Computed values

According to r2SCAN+rVV10, ordered Sn$_{0.3}$Si$_{0.7}$ [R3m] (ε$_{biax}$ = -2.4% in the (0001) plane) has a mean atomic volume of 23.2 Å^3/atom.
According to DFT-PBEsol, Li3Sb [P4/mmm] has a D$_{calc}$ of 3.303 g/cm3, a mean NN distance of 2.931 Å, an a-axis length of 4.146 Å, a length of lattice vector c of 4.171 Å and a mean bond length between the Li site and its 12 nearest neighbours of 2.937 Å. In experiments on Li3Sb (phase not stated), the density is 3.2 g/cm³ (290 K).